Relaxed structures from a DFT study of the reaction O-H* + Zr(NEtMe)4 → O-Zr(NEtMe)3* + HNEtMe (first ligand exchange) on amorphous InGaZnO4 with 6.9 OH per nm²

They can include metastable forms, forms that only their symmetry keeps from distorting, and reference structures, such as a clean host or a free molecule. Many lattices were held, and may come from another functional. Learned potentials proposed many of the starting structures, and made any amorphous part.

A slab (9 C, 12 Ga, 37 H, 12 In, 3 N, 55 O, 12 Zn and 1 Zr atoms), relaxed in r2SCAN+rVV10 with the first 49 atoms held:
141
Lattice="10.829 0 0 0.3179 10.7511 0 0 0 30" pbc="T T F"
H 6.159 1.301 6.038
H 9.985 6.903 6
O 6.706 1.677 6.732
H 1.831 8.44 6.737
O 10.09 6.826 6.95
O 8.868 9.608 7.05
H 6.772 5.285 7.134
O 2.513 8.651 7.381
H 3.297 10.146 7.561
Zn 3.717 7.121 7.902
Zn 6.086 3.032 8.03
O 6.423 4.947 7.963
O 2.601 5.678 8.016
In 7.698 0.346 8.124
Zn 0.766 6.134 8.088
Ga 9.493 8.29 8.071
O 3.888 10.652 8.162
O 5.386 7.717 8.442
O 4.489 2.702 9.114
O 0.259 7.92 9.051
O 1.716 3.176 9.243
Zn 1.709 9.127 9.236
Ga 4.83 9.322 9.173
O 7.258 2.042 9.269
In 2.622 1.39 9.402
H 9.552 5.044 9.396
O 10.501 5.272 9.447
O 6.345 10.305 9.376
O 8.415 7.617 9.45
In 3.377 4.463 9.578
In 6.727 6.307 9.645
O 9.246 10.389 9.787
O 0.994 0.127 9.881
O 3.435 8.629 10.243
In 5.629 1.426 10.6
O 8.09 4.944 10.619
O 4.987 5.459 10.582
Ga 10.218 0.599 10.681
O 9.913 2.411 10.734
Zn 8.079 2.971 10.749
In 10.23 7.105 10.838
In 7.68 9.351 10.783
In 0.573 3.853 10.89
O 3.678 0.929 11.12
O 2.184 5.177 11.183
Zn 4.381 7.154 11.381
O 6.287 7.765 11.385
O 6.467 2.804 11.964
Zn 2.419 8.977 11.968
O 0.564 8.513 11.881
O 6.575 0.066 11.981
O 1.533 2.309 12.086
O 10.393 5.536 12.212
Zn 5.663 4.573 12.305
Ga 8.669 4.975 12.443
O 9.95 0.351 12.531
O 8.762 8.319 12.454
Ga 2.898 1.195 12.873
O 3.315 7.325 12.917
Ga 7.107 7.548 13.094
Ga 10.276 9.34 13.095
O 8.902 3.289 13.209
O 7.167 5.714 13.225
In 2.305 5.438 13.264
O 3.037 10.109 13.345
In 10.774 2.179 13.454
In 6.558 1.264 13.601
O 4.255 4.606 13.678
O 4.466 1.636 13.878
Zn 4.103 8.622 14.174
O 6.017 8.473 14.264
O 0.968 4.057 14.401
O 1.664 1.392 14.503
O 1.194 6.637 14.734
Ga 4.711 3.224 14.782
O 10.815 9.646 14.84
O 6.596 2.94 15.04
Ga 8.396 3.358 15.015
O 7.471 0.043 15.059
H 1.743 7.315 15.197
Zn 1.891 10.338 15.198
O 9.758 2.145 15.477
O 9.103 4.98 15.514
O 8.462 7.9 15.462
Ga 0.187 5.288 15.618
Ga 7.115 9.173 15.596
O 2.814 8.651 15.692
Zn 9.264 0.336 15.767
In 1.46 2.616 16.172
Zn 10.32 8.432 16.246
O 3.621 3.125 16.302
Ga 8.496 6.393 16.542
H 3.113 8.573 16.606
H 3.365 6.077 16.715
H 3.743 3.868 16.91
O 1.375 0.672 17.017
O 10.359 6.673 17.015
O 0.837 4.357 17.133
O 6.42 9.034 17.277
O 9.924 10.027 17.385
H 4.92 5.799 17.545
H 0.643 0.425 17.6
H 6.041 9.847 17.624
C 3.848 5.952 17.693
O 7.132 6.168 17.669
H 6.744 7.048 17.812
H 9.184 9.929 17.994
H 4.016 8.06 18.119
H 3.429 5.064 18.191
C 3.575 7.154 18.581
Zr 0.751 5.791 18.716
N 2.158 7.331 18.829
H 2.213 9.452 18.876
H 0.695 2.593 19.007
H 9.586 8.004 19.061
H 2.395 2.341 19.434
H 4.129 7.041 19.533
C 1.896 8.594 19.494
C 1.465 2.846 19.744
H 0.829 8.718 19.701
H 8.193 7.231 19.831
N 1.592 4.279 19.867
C 9.272 7.423 19.936
N 10.026 6.186 20.019
H 4.318 4.627 20.331
H 2.431 8.67 20.456
H 1.157 2.386 20.699
H 9.421 8.07 20.813
H 10.012 4.329 20.949
H 8.429 5.108 20.852
C 9.501 5.293 21.042
C 2.278 4.683 21.086
H 3.823 3.149 21.17
C 3.737 4.239 21.173
H 2.233 5.779 21.164
H 1.733 4.292 21.965
H 4.193 4.604 22.097
C 9.675 5.812 22.468
H 9.098 6.723 22.644
H 10.728 6.03 22.666
H 9.336 5.063 23.19

A slab (9 C, 12 Ga, 37 H, 12 In, 3 N, 55 O, 12 Zn and 1 Zr atoms), relaxed in r2SCAN+rVV10 with the first 49 atoms held:
141
Lattice="10.829 0 0 0.3179 10.7511 0 0 0 30" pbc="T T F"
H 6.159 1.301 6.038
H 9.985 6.903 6
O 6.706 1.677 6.732
H 1.831 8.44 6.737
O 10.09 6.826 6.95
O 8.868 9.608 7.05
H 6.772 5.285 7.134
O 2.513 8.651 7.381
H 3.297 10.146 7.561
Zn 3.717 7.121 7.902
Zn 6.086 3.032 8.03
O 6.423 4.947 7.963
O 2.601 5.678 8.016
In 7.698 0.346 8.124
Zn 0.766 6.134 8.088
Ga 9.493 8.29 8.071
O 3.888 10.652 8.162
O 5.386 7.717 8.442
O 4.489 2.702 9.114
O 0.259 7.92 9.051
O 1.716 3.176 9.243
Zn 1.709 9.127 9.236
Ga 4.83 9.322 9.173
O 7.258 2.042 9.269
In 2.622 1.39 9.402
H 9.552 5.044 9.396
O 10.501 5.272 9.447
O 6.345 10.305 9.376
O 8.415 7.617 9.45
In 3.377 4.463 9.578
In 6.727 6.307 9.645
O 9.246 10.389 9.787
O 0.994 0.127 9.881
O 3.435 8.629 10.243
In 5.629 1.426 10.6
O 8.09 4.944 10.619
O 4.987 5.459 10.582
Ga 10.218 0.599 10.681
O 9.913 2.411 10.734
Zn 8.079 2.971 10.749
In 10.23 7.105 10.838
In 7.68 9.351 10.783
In 0.573 3.853 10.89
O 3.678 0.929 11.12
O 2.184 5.177 11.183
Zn 4.381 7.154 11.381
O 6.287 7.765 11.385
O 6.467 2.804 11.964
Zn 2.419 8.977 11.968
O 0.557 8.528 11.856
O 6.567 0.068 11.988
O 10.433 5.546 12.216
O 1.537 2.372 12.277
Zn 5.677 4.579 12.29
Ga 8.698 4.994 12.432
O 9.995 0.358 12.544
O 8.753 8.303 12.458
Ga 2.922 1.223 12.857
O 3.286 7.35 12.896
Ga 7.093 7.542 13.084
Ga 10.259 9.332 13.082
O 8.941 3.334 13.199
O 7.189 5.712 13.23
In 2.255 5.458 13.279
O 2.976 10.165 13.324
In 6.532 1.261 13.621
In 10.768 2.17 13.622
O 4.232 4.652 13.641
O 4.422 1.684 13.901
O 5.974 8.444 14.21
Zn 4.08 8.612 14.166
O 0.974 4.1 14.604
Ga 4.743 3.3 14.748
O 1.236 6.7 14.745
O 1.579 1.329 14.827
O 10.752 9.558 14.831
O 6.579 2.993 14.965
Ga 8.357 3.453 14.987
Zn 1.801 10.191 14.997
O 7.312 0.019 15.113
H 1.808 7.329 15.235
O 9.522 2.074 15.413
O 9.147 4.984 15.599
O 2.897 8.734 15.739
Ga 6.878 9.181 15.662
Zn 9.11 0.245 15.764
Ga 0.236 5.472 15.798
O 8.297 8.019 15.756
In 1.689 2.81 16.261
O 3.805 3.241 16.37
Zn 10.229 8.53 16.47
H 3.489 8.914 16.489
Ga 8.476 6.394 16.637
H 10.353 2.079 16.881
H 3.935 4.011 16.941
O 10.294 6.731 17.039
O 5.589 9.198 16.956
O 1.386 4.738 17.167
O 10.108 10.211 17.366
O 0.25 2.007 17.547
H 7.397 1.672 17.639
O 7.064 5.882 17.623
H 5.74 9.882 17.618
H 2.851 0.168 17.708
H 6.527 6.654 17.842
H 6.761 3.31 17.912
H 0.977 4.782 18.04
C 7.212 2.441 18.401
H 9.21 3.238 18.352
H 2.248 9.567 18.432
H 8.34 8.9 18.529
H 2.703 2.359 18.724
C 2.828 10.473 18.673
Zr 10.513 0.384 19.024
H 6.484 2.036 19.112
C 8.513 2.839 19.102
H 3.739 10.128 19.193
N 1.731 0.644 19.457
C 8.128 9.117 19.579
C 2.447 1.863 19.698
H 7.912 10.188 19.655
N 9.155 1.749 19.824
H 8.302 3.669 19.795
H 7.229 8.563 19.868
H 0.71 3.092 20.105
H 3.43 1.654 20.155
H 9.5 7.642 20.326
N 10.508 9.487 20.303
C 9.288 8.716 20.478
C 1.673 2.844 20.562
H 2.243 3.765 20.711
H 0.886 7.899 21.025
H 1.624 9.521 21.104
H 7.522 1.39 21.156
C 8.606 1.595 21.16
C 0.689 8.969 21.21
H 1.469 2.406 21.543
H 8.96 8.802 21.531
H 9.092 0.767 21.682
H 8.756 2.51 21.756
H 0.365 9.051 22.262

A slab (9 C, 12 Ga, 37 H, 12 In, 3 N, 55 O, 12 Zn and 1 Zr atoms), relaxed in r2SCAN+rVV10 with the first 49 atoms held:
141
Lattice="10.829 0 0 0.3179 10.7511 0 0 0 30" pbc="T T F"
H 6.159 1.301 6.038
H 9.985 6.903 6
O 6.706 1.677 6.732
H 1.832 8.44 6.737
O 10.09 6.826 6.95
O 8.868 9.608 7.05
H 6.772 5.285 7.134
O 2.513 8.651 7.381
H 3.297 10.146 7.561
Zn 3.717 7.121 7.902
Zn 6.086 3.032 8.03
O 6.423 4.947 7.963
O 2.601 5.678 8.016
In 7.698 0.346 8.124
Zn 0.766 6.134 8.088
Ga 9.493 8.29 8.071
O 3.888 10.652 8.162
O 5.386 7.717 8.442
O 4.489 2.702 9.114
O 0.259 7.92 9.051
O 1.716 3.176 9.243
Zn 1.709 9.127 9.236
Ga 4.83 9.322 9.173
O 7.258 2.042 9.269
In 2.622 1.39 9.402
H 9.552 5.044 9.396
O 10.501 5.272 9.447
O 8.415 7.617 9.45
O 6.345 10.305 9.376
In 3.377 4.463 9.578
In 6.727 6.307 9.645
O 9.246 10.39 9.787
O 0.994 0.127 9.881
O 3.435 8.628 10.243
In 5.629 1.426 10.6
O 8.09 4.944 10.619
O 4.987 5.459 10.582
Ga 10.218 0.599 10.681
O 9.913 2.411 10.734
Zn 8.079 2.971 10.749
In 10.23 7.105 10.838
In 7.68 9.351 10.783
In 0.573 3.853 10.89
O 3.678 0.929 11.12
O 2.184 5.177 11.183
Zn 4.381 7.154 11.381
O 6.286 7.765 11.385
O 6.467 2.804 11.964
Zn 2.419 8.978 11.968
O 0.565 8.515 11.873
O 6.571 0.066 11.979
O 1.543 2.368 12.125
O 10.394 5.532 12.218
Zn 5.659 4.571 12.311
Ga 8.668 4.968 12.447
O 9.947 0.351 12.527
O 8.772 8.312 12.454
Ga 2.895 1.185 12.872
O 3.307 7.312 12.902
Ga 7.121 7.541 13.075
Ga 10.285 9.341 13.096
O 7.172 5.711 13.237
O 8.891 3.307 13.256
In 2.301 5.413 13.286
O 3.081 10.09 13.329
In 10.747 2.187 13.453
In 6.561 1.273 13.6
O 4.271 4.617 13.705
O 4.458 1.64 13.877
Zn 4.133 8.599 14.142
O 6.037 8.428 14.26
O 1.626 1.305 14.448
O 0.915 4.044 14.538
Ga 4.711 3.214 14.798
O 1.357 6.541 14.835
O 10.85 9.609 14.831
O 7.506 0.024 14.998
O 6.588 2.921 15.057
Ga 8.396 3.358 15.076
Zn 1.939 10.263 15.202
H 1.882 7.265 15.251
O 9.763 2.108 15.479
O 8.453 7.946 15.618
Ga 7.099 9.198 15.59
Zn 9.282 0.289 15.73
O 2.919 8.617 15.699
O 9.061 4.904 15.76
Ga 0.182 5.338 15.777
H 6.057 6.309 15.777
In 1.431 2.501 16.108
O 3.558 3.15 16.28
Zn 10.335 8.408 16.262
H 3.332 8.538 16.57
O 6.444 6.25 16.66
Ga 8.433 6.404 16.712
H 3.557 3.982 16.772
O 1.424 0.607 17.027
O 10.398 6.674 16.957
O 0.893 4.196 17.22
O 6.201 9.245 17.168
H 2.858 5.695 17.404
O 10.038 10.071 17.376
H 0.624 0.327 17.503
H 4.529 5.215 17.8
H 0.366 4.2 18.024
H 9.342 10.054 18.042
C 3.641 5.737 18.186
H 2.024 7.808 18.227
Zr 6.004 7.736 18.341
H 6.923 4.69 18.42
N 4.021 7.117 18.412
H 6.789 0.011 18.749
N 7.968 6.515 18.674
H 3.193 9.007 18.832
C 2.915 7.947 18.864
C 7.598 5.162 19.137
H 9.328 8.041 19.109
H 2.939 3.94 19.182
H 8.488 4.52 19.239
H 9.972 6.438 19.315
C 3.127 4.992 19.418
C 9.076 7.048 19.498
H 8.384 10.012 19.749
H 2.191 5.424 19.782
C 7.483 10.637 19.768
H 2.608 7.725 19.896
H 7.104 5.184 20.117
H 7.454 0.866 20.158
H 3.86 5.03 20.23
N 5.959 8.706 20.201
C 6.442 9.995 20.668
H 5.591 10.689 20.797
H 4.827 7.091 20.956
C 8.808 7.136 20.991
H 7.912 7.725 21.193
C 5.255 8.043 21.286
H 8.689 6.15 21.447
H 9.66 7.617 21.479
H 4.425 8.662 21.665
H 6.88 9.876 21.676
H 5.917 7.837 22.145

A slab (9 C, 12 Ga, 37 H, 12 In, 3 N, 55 O, 12 Zn and 1 Zr atoms), relaxed in r2SCAN+rVV10 with the first 49 atoms held:
141
Lattice="10.829 0 0 0.3179 10.7511 0 0 0 30" pbc="T T F"
H 6.159 1.301 6.038
H 9.985 6.903 6
O 6.706 1.677 6.732
H 1.832 8.44 6.737
O 10.09 6.826 6.95
O 8.868 9.609 7.05
H 6.772 5.285 7.134
O 2.513 8.651 7.381
H 3.297 10.146 7.561
Zn 3.717 7.121 7.902
Zn 6.086 3.032 8.03
O 6.423 4.947 7.963
O 2.601 5.678 8.016
In 7.698 0.346 8.124
Zn 0.766 6.134 8.088
Ga 9.493 8.29 8.071
O 3.888 10.652 8.162
O 5.386 7.717 8.442
O 4.489 2.702 9.114
O 0.259 7.92 9.051
O 1.716 3.176 9.243
Zn 1.709 9.127 9.236
Ga 4.83 9.322 9.173
O 7.258 2.042 9.269
In 2.622 1.39 9.402
H 9.552 5.044 9.396
O 10.501 5.272 9.447
O 8.415 7.617 9.45
O 6.345 10.305 9.376
In 3.377 4.463 9.578
In 6.727 6.307 9.645
O 9.246 10.39 9.787
O 0.994 0.127 9.881
O 3.435 8.629 10.243
In 5.629 1.426 10.6
O 8.09 4.944 10.619
O 4.987 5.459 10.582
Ga 10.218 0.599 10.681
O 9.913 2.411 10.734
Zn 8.079 2.971 10.749
In 10.23 7.105 10.838
In 7.68 9.351 10.783
In 0.573 3.853 10.89
O 3.678 0.929 11.12
O 2.184 5.177 11.183
Zn 4.381 7.155 11.381
O 6.287 7.765 11.385
O 6.467 2.804 11.964
Zn 2.419 8.978 11.968
O 0.555 8.519 11.888
O 6.578 0.071 11.988
O 1.546 2.336 12.204
O 10.414 5.543 12.209
Zn 5.667 4.574 12.298
Ga 8.688 4.981 12.447
O 9.975 0.353 12.538
O 8.749 8.305 12.473
Ga 2.932 1.217 12.874
O 3.286 7.334 12.9
Ga 7.087 7.535 13.076
Ga 10.243 9.341 13.091
O 8.903 3.295 13.185
O 7.176 5.711 13.221
In 2.278 5.437 13.301
O 3.048 10.131 13.308
In 10.766 2.19 13.537
In 6.562 1.295 13.605
O 4.261 4.642 13.669
O 4.449 1.7 13.899
O 6.003 8.45 14.218
Zn 4.1 8.573 14.176
O 0.978 4.088 14.492
O 1.582 1.27 14.683
Ga 4.776 3.302 14.797
O 10.758 9.587 14.848
O 1.35 6.611 14.89
Zn 1.846 10.142 14.948
O 6.622 2.975 15.014
Ga 8.413 3.436 15.01
O 7.42 0.06 15.074
O 9.693 2.146 15.441
O 9.153 5.048 15.446
H 1.894 7.259 15.38
Ga 6.883 9.276 15.636
Zn 9.201 0.348 15.76
O 2.934 8.742 15.771
Ga 0.236 5.387 15.854
O 8.255 8.093 15.886
In 1.618 2.721 16.121
O 3.746 3.174 16.343
Zn 10.222 8.513 16.405
H 3.551 9.003 16.477
Ga 8.471 6.383 16.572
O 5.529 9.495 16.844
O 10.27 6.736 16.997
H 3.939 3.729 17.113
O 0.94 4.352 17.234
H 5.566 10.349 17.289
O 7.083 5.649 17.442
O 10.212 10.238 17.378
H 9.366 2.551 17.823
H 0.56 0.985 17.871
O 1.171 1.735 17.912
H 6.526 6.304 17.877
H 9.694 10.288 18.189
H 7.663 2.487 18.297
C 8.657 2.814 18.619
H 4.315 5.507 18.634
H 8.617 3.905 18.707
H 1.987 6.358 18.708
H 5.47 4.241 19.101
H 0.653 7.439 19.077
H 4.565 2.171 19.179
Zr 0.927 3.646 19.211
H 3.004 1.346 19.292
C 4.792 5.007 19.487
C 1.301 6.664 19.506
H 8.626 5.936 19.747
C 3.623 2.116 19.753
N 2.917 3.389 19.788
H 9.442 7.502 19.848
H 8.999 1.066 19.854
C 9.059 2.173 19.939
N 0.554 5.523 20.006
H 5.409 5.748 20.007
N 10.384 2.573 20.334
H 1.902 7.13 20.306
C 3.729 4.426 20.415
C 9.166 6.61 20.419
H 8.322 2.441 20.718
H 3.892 1.785 20.77
H 3.076 5.23 20.765
C 10.398 5.913 21.001
H 8.484 6.919 21.218
H 4.222 4.013 21.312
H 10.073 5.014 21.537
H 10.772 0.899 21.583
C 10.786 2.002 21.603
H 10.868 6.579 21.746
H 0.974 2.315 21.863
H 10.122 2.322 22.423

A slab (9 C, 12 Ga, 37 H, 12 In, 3 N, 55 O, 12 Zn and 1 Zr atoms), relaxed in r2SCAN+rVV10 with the first 49 atoms held:
141
Lattice="10.829 0 0 0.3179 10.7511 0 0 0 30" pbc="T T F"
H 6.159 1.301 6.038
H 9.985 6.903 6
O 6.706 1.677 6.732
H 1.831 8.44 6.737
O 10.09 6.826 6.95
O 8.868 9.608 7.05
H 6.772 5.285 7.134
O 2.513 8.651 7.381
H 3.297 10.146 7.561
Zn 3.717 7.121 7.902
Zn 6.086 3.032 8.03
O 6.423 4.947 7.963
O 2.601 5.678 8.016
In 7.698 0.346 8.124
Zn 0.766 6.134 8.088
Ga 9.493 8.29 8.071
O 3.888 10.652 8.162
O 5.386 7.717 8.442
O 4.489 2.702 9.114
O 0.259 7.92 9.051
O 1.716 3.176 9.243
Zn 1.709 9.127 9.236
Ga 4.83 9.322 9.173
O 7.258 2.042 9.269
In 2.622 1.39 9.402
H 9.552 5.044 9.396
O 10.501 5.272 9.447
O 6.345 10.305 9.376
O 8.415 7.617 9.45
In 3.377 4.463 9.578
In 6.727 6.307 9.645
O 9.246 10.389 9.787
O 0.994 0.127 9.881
O 3.435 8.629 10.243
In 5.629 1.426 10.6
O 8.09 4.944 10.619
O 4.987 5.459 10.582
Ga 10.218 0.599 10.681
O 9.913 2.411 10.734
Zn 8.079 2.971 10.749
In 10.23 7.105 10.838
In 7.68 9.351 10.783
In 0.573 3.853 10.89
O 3.678 0.929 11.12
O 2.184 5.177 11.183
Zn 4.381 7.154 11.381
O 6.287 7.765 11.385
O 6.467 2.804 11.964
Zn 2.419 8.977 11.968
O 0.554 8.516 11.887
O 6.561 0.057 11.983
O 1.54 2.348 12.125
O 10.402 5.541 12.212
Zn 5.664 4.561 12.29
Ga 8.677 4.982 12.438
O 9.961 0.339 12.538
O 8.757 8.312 12.494
Ga 2.893 1.198 12.89
O 3.312 7.328 12.907
Ga 7.09 7.544 13.065
Ga 10.285 9.333 13.129
O 8.915 3.306 13.203
O 7.173 5.713 13.223
In 2.315 5.434 13.272
O 3.032 10.115 13.332
In 10.758 2.171 13.463
In 6.528 1.234 13.618
O 4.287 4.642 13.689
O 4.443 1.677 13.91
Zn 4.086 8.63 14.173
O 6.001 8.383 14.264
O 1.625 1.348 14.512
O 0.956 4.073 14.478
O 1.234 6.634 14.717
Ga 4.757 3.273 14.81
O 10.748 9.573 14.907
O 6.622 2.885 15.017
Ga 8.408 3.388 15.008
O 7.754 10.711 15.048
H 1.745 7.307 15.213
Zn 1.861 10.311 15.263
H 5.948 5.952 15.4
O 9.727 2.125 15.462
O 9.076 5.024 15.54
Zn 9.21 0.315 15.75
Ga 0.159 5.362 15.653
O 2.908 8.716 15.749
Ga 6.908 9.194 15.678
O 8.213 7.927 16.007
In 1.452 2.615 16.147
O 3.607 3.239 16.306
O 6.23 5.633 16.268
Zn 10.12 8.418 16.391
H 3.462 8.841 16.535
Ga 7.97 6.174 16.561
H 3.728 4.027 16.853
O 10.538 6.693 17.006
O 5.64 9.485 16.958
O 1.389 0.714 17.076
H 5.522 10.427 17.118
O 0.712 4.254 17.212
H 7.228 3.451 17.312
O 9.936 10.118 17.437
H 0.599 0.475 17.585
H 2.119 7.13 17.663
H 9.244 10.119 18.104
H 8.615 3.146 18.408
C 7.568 3.468 18.352
N 8.337 5.84 18.465
H 1.761 8.573 18.603
Zr 10.697 5.426 18.661
C 2.089 7.523 18.68
H 6.347 5.187 18.772
H 6.966 2.726 18.884
H 8.869 7.851 18.874
C 7.371 4.839 18.972
H 7.133 7.527 19.046
H 3.121 7.529 19.067
C 8.137 7.105 19.202
H 1.195 3.6 19.499
N 1.224 6.714 19.527
H 7.478 4.77 20.057
H 8.27 6.946 20.281
H 0.281 2.427 20.437
C 0.592 3.485 20.419
N 10.286 4.398 20.424
H 1.157 9.199 20.767
C 1.387 7.037 20.935
H 1.294 3.656 21.247
H 2.463 7.068 21.18
H 10.496 8.333 21.169
C 0.748 8.364 21.341
H 8.87 3.241 21.465
H 0.944 6.23 21.526
C 9.416 4.199 21.563
H 8.66 4.989 21.555
H 0.919 8.571 22.402
C 10.098 4.22 22.931
H 10.797 3.39 23.056
H 10.645 5.154 23.086
H 9.344 4.135 23.717
